Simulation summary

[DFT-HSE06] CaLa2GeO6 [R-3]: calculated direct band gap = 6.530 eV, shear modulus (VRH average) = 54.94 GPa, E_VRH = 144.1 GPa, elastic constant C11 = 241.7 GPa, elastic constant C12 = 94.90 GPa, elastic constant C13 = 65.22 GPa
[DFT (LDA)] 8H-ZnS, initially P63mc: calculated direct band gap = 1.857 eV; vs measured: band gap 3.83 eV (8H)
[DFT-PBEsol] AgCuAl2S4 [I-42m], (001) in-plane biaxial strain of +1.5%: calculated direct band gap = 1.191 eV
[r²SCANh] NaTaF6 [P4_2/mcm], +6.75% shear deformation between [001] and [110]: calculated direct band gap = 7.948 eV